Within r2SCAN, wurtzite GaN with Ca on 16.7% of the cation sites and Hf on 16.7% of the cation sites ((0001) film at +2% biaxial strain, one quasi-random Ga32Ca8Hf8N48 cell, lowest unconstrained path found for polarization reversal in 48 formula units) (remark: not checked against measurements) is found to have a switching barrier E$_{b}$ of 58.7 meV per formula unit.

polar orthorhombic (Pca21) ZrO$_{2}$ with Be on 3.12% of the cation sites and compensating vacancies on 1.56% of the O sites ((001) film at 0% biaxial strain, one quasi-random Zr31BeO63 cell, uniform polarization reversal with oxygen crossing the cation planes, through Pbcm) was studied in HSE06 on r²SCAN+rVV10 geometries (remark: not checked against measurements), where its switching barrier E$_{b}$ equals 175.4 meV per formula unit.

Within PBEsol, polar orthorhombic (Pca21) ZrO2 with La on 6.25% of the cation sites, Sc on 6.25% of the cation sites and compensating vacancies on 3.12% of the O sites (stress-free, one quasi-random Zr28La2Sc2O62 cell, uniform polarization reversal with the polar and spacer layers swapping roles) (remark: not checked against measurements; a more distorted form of the stress-free polar phase is lower; includes an atom's hop to another site) is found to have a switching barrier E$_{b}$ of 20.3 meV per formula unit, an energy of the switched state relative to the initial state, with the dopant sites unchanged of -0.8 meV per formula unit and a switched charge density along c divided by two (P$_{s}$) of 43.3 μC/cm².

Within HSE06 on r²SCAN+rVV10 geometries, silicon-doped wurtzite AlN (6.25% of the cation sites) with 2.08% compensating cation vacancies ((0001) film at +2% biaxial strain, one quasi-random Al44Si3N48 cell, lowest unconstrained path found for polarization reversal in 48 formula units) (remark: not checked against measurements) is found to have a switching barrier E$_{b}$ of 63.8 meV per formula unit.

Within HSE06 on r²SCAN+rVV10 geometries, polar orthorhombic (Pca21) HfO2 with Be on 3.12% of the cation sites and compensating vacancies on 1.56% of the O sites ((111) film at -2% biaxial strain, one quasi-random Hf31BeO63 cell, uniform polarization reversal through the tetragonal structure) (remark: not checked against measurements; the tetragonal structure is distorted) is found to have a switching barrier E$_{b}$ of 40.3 meV per formula unit.

Within r2SCAN, wurtzite GaN with Mg on 16.7% of the cation sites and Zr on 16.7% of the cation sites ((0001) film at 0% biaxial strain, one quasi-random Ga32Mg8Zr8N48 cell, lowest unconstrained path found for polarization reversal in 48 formula units) (remark: not checked against measurements) is found to have a switching barrier E$_{b}$ of 86.0 meV per formula unit.

Within HSE06 on r²SCAN+rVV10 geometries, Be-Zr co-doped wurtzite AlN with 16.7% Be and 16.7% Zr on the cation sites (stress-free, one quasi-random Al32Be8Zr8N48 cell, uniform polarization reversal through the layered hexagonal structure) (remark: not checked against measurements) is found to have a switching barrier E$_{b}$ of 163.7 meV per formula unit.

Within r²SCAN+rVV10, wurtzite AlN with Li on 8.33% of the cation sites and P on 8.33% of the cation sites (stress-free, one quasi-random Al40Li4P4N48 cell, uniform polarization reversal through the layered hexagonal structure) (remark: not checked against measurements) is found to have a switching barrier E$_{b}$ of 160.6 meV per formula unit, an energy of the switched state relative to the initial state, with the dopant sites unchanged of 10.6 meV per formula unit and a switched charge density along c divided by two (P$_{s}$) of 134.7 μC/cm².

Within HSE06 on r²SCAN+rVV10 geometries, polar Pca2₁ Hf$_{0.5}$Zr$_{0.5}$O$_{2}$ with cation-site fractions of 3.12% Y and 3.12% P (stress-free, one quasi-random Hf15Zr15YPO64 cell, uniform polarization reversal with oxygen crossing the cation planes, through Pbcm) (remark: not checked against measurements) is found to have a switching barrier E$_{b}$ of 187.7 meV per formula unit.

polar orthorhombic (Pca21) ZrO2 with S on 1.56% of the anion sites (stress-free, Zr32O63S cell, uniform polarization reversal with oxygen crossing the cation planes, through Pbcm) was studied in HSE06 on r²SCAN+rVV10 geometries (remark: not checked against measurements), where its switching barrier E$_{b}$ equals 143.1 meV per formula unit.

wurtzite ZnS alloyed with Mg at 4.17% of the cation sites (stress-free, one quasi-random Zn46Mg2S48 cell, lowest unconstrained path found for polarization reversal in 48 formula units) was studied in r2SCAN (remark: not checked against measurements), where its switching barrier E$_{b}$ equals 77.3 meV per formula unit.

Within r2SCAN, polar orthorhombic (Pca21) ZrO$_{2}$ with Er on 6.25% of the cation sites and compensating vacancies on 1.56% of the O sites ((001) film at 0% biaxial strain, one quasi-random Zr30Er2O63 cell, uniform polarization reversal with the polar and spacer layers swapping roles) (remark: not checked against measurements) is found to have a switching barrier E$_{b}$ of 33.0 meV per formula unit, an energy of the switched state relative to the initial state, with the dopant sites unchanged of 14.9 meV per formula unit and a switched charge density along c divided by two (P$_{s}$) of 46.0 μC/cm².

Within HSE06 on r²SCAN+rVV10 geometries, hafnium-doped wurtzite Al$_{0.75}$Sc$_{0.25}$N (6.25% of the cation sites) with 2.08% compensating cation vacancies ((0001) film at -1% biaxial strain, one quasi-random Al32Sc12Hf3N48 cell, uniform polarization reversal through the layered hexagonal structure) (remark: not checked against measurements) is found to have a switching barrier E$_{b}$ of 255.2 meV per formula unit.

polar Pca2₁ HfO$_{2}$ with cation-site fractions of 3.12% Sc and 3.12% P (stress-free, one quasi-random Hf30ScPO64 cell, lowest unconstrained path found for polarization reversal in 32 formula units) was studied in LDA (remark: not checked against measurements), where its switching barrier E$_{b}$ equals 41.2 meV per formula unit.

Within PBEsol, polar orthorhombic (Pca21) ZrO$_{2}$ with Ce on 12.5% of the cation sites ((111) film at 0% biaxial strain, one quasi-random Zr28Ce4O64 cell, uniform polarization reversal with oxygen crossing the cation planes, through Pbcm) (remark: not checked against measurements) is found to have a switching barrier E$_{b}$ of 138.3 meV per formula unit, an energy of the switched state relative to the initial state, with the dopant sites unchanged of -0.2 meV per formula unit and a switched charge density along c divided by two (P$_{s}$) of 71.1 μC/cm².

polar Pca2₁ Hf$_{0.5}$Zr$_{0.5}$O$_{2}$ with cation-site fractions of 3.12% Mg and 3.12% W (stress-free, one quasi-random Hf15Zr15MgWO64 cell, uniform polarization reversal with oxygen crossing the cation planes, through Pbcm) was studied in HSE06 on r²SCAN+rVV10 geometries (remark: not checked against measurements), where its switching barrier E$_{b}$ equals 177.8 meV per formula unit.

polar orthorhombic (Pca21) Hf$_{0.5}$Zr$_{0.5}$O$_{2}$ with Se on 6.25% of the anion sites (stress-free, one quasi-random Hf16Zr16O60Se4 cell, uniform polarization reversal with oxygen crossing the cation planes, through Pbcm) was studied in PBEsol (remark: not checked against measurements), where its switching barrier E$_{b}$ equals 56.4 meV per formula unit, its energy of the switched state relative to the initial state, with the dopant sites unchanged equals 9.1 meV per formula unit and its switched charge density along c divided by two (P$_{s}$) equals 52.4 μC/cm².

Within r2SCAN, HfO$_{2}$ in the polar orthorhombic (Pca2₁) phase with anion-site N (3.12%) and compensating vacancies on 1.56% of the O sites ((111) film at -2% biaxial strain, Hf32O61N2 cell, uniform polarization reversal with the polar and spacer layers swapping roles) (remark: not checked against measurements) is found to have a switching barrier E$_{b}$ of 71.8 meV per formula unit, an energy of the switched state relative to the initial state, with the dopant sites unchanged of 39.5 meV per formula unit and a switched charge density along c divided by two (P$_{s}$) of 53.4 μC/cm².

Within LDA, polar Pca2₁ ZrO$_{2}$ with cation-site fractions of 6.25% Sc and 6.25% V (stress-free, one quasi-random Zr28Sc2V2O64 cell, uniform polarization reversal with oxygen crossing the cation planes, through Pbcm) (remark: not checked against measurements) is found to have a switching barrier E$_{b}$ of 97.6 meV per formula unit, an energy of the switched state relative to the initial state, with the dopant sites unchanged of 3.8 meV per formula unit and a switched charge density along c divided by two (P$_{s}$) of 76.5 μC/cm².

wurtzite ZnO with Cd on 25% of the cation sites ((0001) film at 0% biaxial strain, one quasi-random Zn36Cd12O48 cell, lowest unconstrained path found for polarization reversal in 48 formula units) was studied in r2SCAN (remark: not checked against measurements), where its switching barrier E$_{b}$ equals 54.3 meV per formula unit.

Sr-Ti co-doped wurtzite AlN with 4.17% Sr and 4.17% Ti on the cation sites (stress-free, one quasi-random Al44Sr2Ti2N48 cell, lowest unconstrained path found for polarization reversal in 48 formula units) was studied in LDA (remark: not checked against measurements), where its switching barrier E$_{b}$ equals 81.9 meV per formula unit.

polar orthorhombic (Pca21) ZrO2 ((101) film at +1% biaxial strain, uniform polarization reversal with oxygen crossing the cation planes, through Pbcm) was studied in r2SCAN (remark: not checked against measurements), where its switching barrier E$_{b}$ equals 161.6 meV per formula unit and its switched charge density along c divided by two (P$_{s}$) equals 69.5 μC/cm².

Within LDA, polar Pca2₁ HfO$_{2}$ with cation-site fractions of 6.25% Al and 3.12% Mo (stress-free, one quasi-random Hf29Al2MoO64 cell, uniform polarization reversal through the tetragonal structure) (remark: not checked against measurements; the tetragonal structure is distorted) is found to have a switching barrier E$_{b}$ of 48.3 meV per formula unit, an energy of the switched state relative to the initial state, with the dopant sites unchanged of 9.7 meV per formula unit and a switched charge density along c divided by two (P$_{s}$) of 52.5 μC/cm².

polar orthorhombic (Pca21) HfO2 with Mg on 3.12% of the cation sites and Ta on 6.25% of the cation sites (stress-free, one quasi-random Hf29Ta2MgO64 cell, uniform polarization reversal through the tetragonal structure) was studied in r²SCAN+rVV10 (remark: not checked against measurements), where its switching barrier E$_{b}$ equals 79.3 meV per formula unit, its energy of the switched state relative to the initial state, with the dopant sites unchanged equals -1.5 meV per formula unit and its switched charge density along c divided by two (P$_{s}$) equals 54.0 μC/cm².

Within r2SCAN, Sr-Ti co-doped wurtzite AlN with 8.33% Sr and 8.33% Ti on the cation sites (stress-free, one quasi-random Al40Sr4Ti4N48 cell, uniform polarization reversal through the layered hexagonal structure) (remark: not checked against measurements) is found to have a switching barrier E$_{b}$ of 273.2 meV per formula unit, an energy of the switched state relative to the initial state, with the dopant sites unchanged of 21.4 meV per formula unit and a switched charge density along c divided by two (P$_{s}$) of 126.6 μC/cm².

Within LDA, polar orthorhombic (Pca21) HfO$_{2}$ with Ce on 12.5% of the cation sites ((111) film at -2% biaxial strain, one quasi-random Hf28Ce4O64 cell, uniform polarization reversal with oxygen crossing the cation planes, through Pbcm) (remark: not checked against measurements) is found to have a switching barrier E$_{b}$ of 149.8 meV per formula unit, an energy of the switched state relative to the initial state, with the dopant sites unchanged of 7.8 meV per formula unit and a switched charge density along c divided by two (P$_{s}$) of 70.7 μC/cm².

Within r2SCAN, polar Pca2₁ ZrO$_{2}$ with cation-site fractions of 3.12% Al and 3.12% V (stress-free, one quasi-random Zr30AlVO64 cell, lowest unconstrained path found for polarization reversal in 32 formula units) (remark: not checked against measurements) is found to have a switching barrier E$_{b}$ of 7.6 meV per formula unit.

polar Pca2₁ Hf$_{0.5}$Zr$_{0.5}$O$_{2}$ with cation-site fractions of 6.25% Sr and 12.5% Ta (stress-free, one quasi-random Hf13Zr13Ta4Sr2O64 cell, uniform polarization reversal through the tetragonal structure) was studied in LDA (remark: not checked against measurements), where its switching barrier E$_{b}$ equals 43.7 meV per formula unit, its energy of the switched state relative to the initial state, with the dopant sites unchanged equals -14.5 meV per formula unit and its switched charge density along c divided by two (P$_{s}$) equals 53.6 μC/cm².

polar orthorhombic (Pca21) ZrO$_{2}$ with Se on 1.56% of the anion sites (stress-free, Zr32O63Se cell, uniform polarization reversal with oxygen crossing the cation planes, through Pbcm) was studied in r²SCAN+rVV10 (remark: not checked against measurements), where its switching barrier E$_{b}$ equals 109.0 meV per formula unit, its energy of the switched state relative to the initial state, with the dopant sites unchanged equals 0.1 meV per formula unit and its switched charge density along c divided by two (P$_{s}$) equals 62.9 μC/cm².

polar Pca2₁ ZrO$_{2}$ with cation-site fractions of 3.12% La and 3.12% V (stress-free, one quasi-random Zr30LaVO64 cell, uniform polarization reversal with oxygen crossing the cation planes, through Pbcm) was studied in LDA (remark: not checked against measurements), where its switching barrier E$_{b}$ equals 115.9 meV per formula unit, its energy of the switched state relative to the initial state, with the dopant sites unchanged equals -2.4 meV per formula unit and its switched charge density along c divided by two (P$_{s}$) equals 70.2 μC/cm².

Pca21 ZrO$_{2}$ with N replacing 1.56% of the anions and Cl replacing 1.56% of the anions (stress-free, Zr32O62NCl cell, uniform polarization reversal with oxygen crossing the cation planes, through Pbcm) was studied in r2SCAN (remark: not checked against measurements), where its switching barrier E$_{b}$ equals 128.9 meV per formula unit, its energy of the switched state relative to the initial state, with the dopant sites unchanged equals 4.4 meV per formula unit and its switched charge density along c divided by two (P$_{s}$) equals 65.7 μC/cm².

Within r²SCAN+rVV10, Mg-Zr co-doped wurtzite AlN with 8.33% Mg and 8.33% Zr on the cation sites ((0001) film at +1% biaxial strain, one quasi-random Al40Mg4Zr4N48 cell, lowest unconstrained path found for polarization reversal in 48 formula units) (remark: not checked against measurements) is found to have a switching barrier E$_{b}$ of 75.4 meV per formula unit.